compound & symmetry & case & method & calculated band gap [eV] \\
\hline
Cu2InAlO4 & P2/m & at 4.5 GPa & GW (G0W0 from PBE) & 2.41 \\
HfTiS$_{3}$Se & Cm & +1.8% shear deformation between [001] and [010] & r2SCANh & 0.94 \\